1. decomposition of surface-bound SiC into carbon and Si adatoms on Ru(10-15): rev-vdW-DF2 d(C–Si) at the transition state for the bond being cleaved 2.56 Å, abs(ν_imag) at the TS, rigid slab 83 1/cm, q_ads(TS), net Bader charge -0.14 e, ZPE correction to the forward barrier -0.01 eV
2. hydroxylated rutile SnO2(110), with 4.7 terminal OH and 4.7 bridging OH per nm², reaction O-InMe2* + H2O → O-InMe(OH)* + CH4 (co-reactant's ligand exchange; following O-H* + InMe3 → O-InMe2* + CH4; the grafted In is bonded to one O and one OH of the surface), 1.29 nm² cell: transition-state theory on HSE06-D3(BJ)//r2SCAN+rVV10 (remark: r2SCAN+rVV10 missed its lab check on barriers; a lower path may exist; sensitive to the slab's thickness) log10[k(300 °C)/s⁻¹], starting from the adsorbed state 3.6, log10[k(400 °C)/s⁻¹], starting from the adsorbed state 5.1
3. polar orthorhombic (Pca21) Hf0.25Zr0.75O2 with Ce on 6.25% of the cation sites, stress-free, one quasi-random Zr23Hf7Ce2O64 cell, single domain, axis 1 the long one and 3 along the polarization as counted from fluorite: r2SCAN+rVV10 clamped-ion e33 0.65 C/m², relaxed-ion minus clamped-ion piezoelectric constant e33 -2.36 C/m², clamped-ion C33 422 GPa
4. MoOCl4 adsorbed on amorphous Al2O3 with 7.2 OH per nm², coverage 0.90 per nm², intact: rev-vdW-DF2//r2SCAN+rVV10 (remark: not checked against measurements; one small patch, and a learned potential made the glass; the surface is metastable, as it has a lower form) E_ad (negative values indicate attraction to the surface) -1.37 eV
5. gas-phase dissociation InCl3(NHMe2) → InCl3 + HNMe2: B2GP-PLYP-D3(BJ)//ωB97X-D3(BJ) (remark: not checked against measurements) bond dissociation energy D_0 1.58 eV
6. MoO2I2* + Zn* -> MoO2I* + ZnI* on Mo (110): rev-vdW-DF2 (remark: the barrier may be too low, as DFT didn't follow the whole path) d(Mo–I) at the transition state for the bond being cleaved 4.58 Å, I-Zn bond length in the transition state (forming bond) 2.50 Å, abs(ν_imag) at the TS, rigid slab 11 1/cm, q_ads(TS), net Bader charge -2.25 e, ZPE correction to the forward barrier -0.02 eV
7. reaction AsH2(SH)(g) + e⁻ → AsH2(g) + SH⁻(g): B2GP-PLYP-D3(BJ)//ωB97X-D3(BJ) (remark: not checked against measurements) 0 K thermochemical threshold energy 0.32 eV
8. amorphous SiO2 with 4.1 OH groups/nm², C atom (in C7H8OSi; bonded to 3 H and O) of the adsorbed product of the step O-H* + O-SiPh(OMe)2* → (O)2SiPh(OMe)* + MeOH (earlier: SiPh(OMe)3 binds at O-H and loses OMe as MeOH), θ = 0.69 nm⁻²: HSE06 ΔSCF on r2SCAN+rVV10 geometries (remark: not checked against measurements; one small patch, and a learned potential made the glass; the surface is metastable, as it has a lower form; the product may have lower forms) core-level C 1s binding-energy shift (relative to C bonded to 3 H and O in gaseous SiPh(OMe)3) 0.15 eV
9. polar orthorhombic (Pca21) HfO2 with Lu on 3.12% of the cation sites and Nb on 3.12% of the cation sites, stress-free, one quasi-random Hf30LuNbO64 cell, lowest unconstrained path found for polarization reversal in 32 formula units: LDA (remark: not checked against measurements) energy barrier to polarisation reversal, ΔE_b 58.0 meV per formula unit
10. low-density amorphous InGaZnO4 (5.24 g/cm³), O atom (bonded to 1 Ga and 3 Zn; to 1 Ga and 2 Zn without the defect; 2.58 Å from the defect) at interstitial H (charge -1; as H on metal; nearest metals Zn at 1.6 Å, Zn at 1.7 Å, Ga at 2.7 Å, Zn at 3.1 Å and In at 3.1 Å): HSE06 on r2SCAN geometries (remark: such values missed their lab check; a learned potential made the glass; usually not the lowest form at this charge; the sign means little, as η is near 1) oxygen-17 quadrupolar coupling C_Q -2.58 MHz
11. perovskite BaTiO3, (001) film at -2% biaxial strain, space group P4mm, pseudocubic axes a ≤ b: r2SCAN+rVV10 (remark: not checked against measurements; the cell is polar, so this may be a frozen ferroelectric's response) formal-charge ionic polarization 25.6 μC/cm²
12. beta-trisilicon tetranitride, C_Si–H_i, spin magnetic moments of 1 and 0 μB in charge states -2 and -3, respectively, metastable in charge state -2: HSE06 (remark: one charge is never the lowest (negative U); such values missed their lab check) ΔE_rel at q = -2, initial geometry q = -3 1.99 eV, HR factor, q = -2, starting at the q = -3 geometry 51, effective mode energy in charge state -2, one-dimensional -2/-3 configuration coordinate 36 meV, ΔE_rel at q = -3, initial geometry q = -2 2.50 eV, HR factor, q = -3, starting at the q = -2 geometry 39, effective mode energy in charge state -3, one-dimensional -2/-3 configuration coordinate 62 meV